Simulation summary

Crystal & Symmetry & Theory & Result \\
\hline
Sc4BiSbSe2 & P2/m & DFT (r2SCAN) & antimony 5s occupation number per atom 1.6; DOS-weighted average of E − E_F over occupied Sb 5s states -9.97 eV; antimony 5p occupation number per atom 4.0; DOS-weighted average of E − E_F over occupied Sb 5p states -3.02 eV; selenium 4p occupation number per atom 4.8; DOS-weighted average of E − E_F over occupied Se 4p states -5.12 eV \\
CaLaPt5Ge2 & P4/mmm, tetragonal & DFT (r2SCAN) & germanium 4s occupation number per atom 1.4; DOS-weighted average of E − E_F over occupied Ge 4s states -9.87 eV; germanium 4p occupation number per atom 3.1; DOS-weighted average of E − E_F over occupied Ge 4p states -4.30 eV \\
Ti6MnAs2 & P-62m, hexagonal & DFT (r2SCAN) & arsenic 4p occupation number per atom 3.9; DOS-weighted average of E − E_F over occupied As 4p states -4.11 eV \\
MnScCl5 & C2/c & r2SCAN+U+rVV10 & manganese 3d occupation number per atom 5.2; barycentre of the filled part of the Mn 3d band referenced to the valence band edge E_v -2.39 eV; scandium 3d occupation number per atom 1.5; chlorine 3p occupation number per atom 5.5; barycentre of the filled part of the Cl 3p band referenced to the valence band edge E_v -1.80 eV \\
C15H18N2 & P-1, triclinic & r2SCAN+rVV10 & carbon 2p occupation number per atom 2.8; barycentre of the filled part of the C 2p band referenced to the valence band edge E_v -5.19 eV; hydrogen 1s occupation number per atom 0.6; barycentre of the filled part of the H 1s band referenced to the valence band edge E_v -5.66 eV; nitrogen 2p occupation number per atom 3.7; barycentre of the filled part of the N 2p band referenced to the valence band edge E_v -4.84 eV \\
Y3BSe6 & Cmc2_1, orthorhombic & r2SCAN+rVV10 & yttrium 4d occupation number per atom 1.8; boron 2p occupation number per atom 2.3; selenium 4p occupation number per atom 4.6; barycentre of the filled part of the Se 4p band referenced to the valence band edge E_v -2.19 eV \\
Hf2NbC3 & Pnma & DFT (r2SCAN) & hafnium 5d occupation number per atom 2.8; niobium 4d occupation number per atom 3.8; carbon 2p occupation number per atom 3.3; DOS-weighted average of E − E_F over occupied C 2p states -3.67 eV \\
Y2RhAuC & P4/mmm, tetragonal & DFT (r2SCAN) & carbon 2p occupation number per atom 3.3; DOS-weighted average of E − E_F over occupied C 2p states -3.68 eV \\
W2Ru3Os3 & Pm & DFT (r2SCAN) & tungsten 5d occupation number per atom 4.9; DOS-weighted average of E − E_F over occupied W 5d states -2.99 eV; ruthenium 4d occupation number per atom 7.2; DOS-weighted average of E − E_F over occupied Ru 4d states -2.91 eV; osmium 5d occupation number per atom 6.8; DOS-weighted average of E − E_F over occupied Os 5d states -3.25 eV \\
Zr2Ni4GaSb & P-3m1, trigonal & DFT (r2SCAN) & zirconium 4d occupation number per atom 3.1; DOS-weighted average of E − E_F over occupied Zr 4d states -2.52 eV; nickel 3d occupation number per atom 8.9; DOS-weighted average of E − E_F over occupied Ni 3d states -2.13 eV; gallium 4s occupation number per atom 1.2; DOS-weighted average of E − E_F over occupied Ga 4s states -7.23 eV \\
KCuSbI6 & C2, monoclinic & r2SCAN+U+rVV10 & antimony 5p occupation number per atom 2.6; iodine 5p occupation number per atom 5.3; DOS-weighted average of E − E_F over occupied I 5p states -2.06 eV \\
Cs2AgAuH6 & I4/mmm, tetragonal & DFT (r2SCAN) & hydrogen 1s occupation number per atom 1.3; barycentre of the filled part of the H 1s band referenced to the valence band edge E_v -2.72 eV \\